Computed values

We ran PBEsol+DMFT on tetragonal IrPd₈ (space group No. 139) (using the IrFe₈ cell parameters) and found that its calculated VBM–CBM gap is 0.00 eV.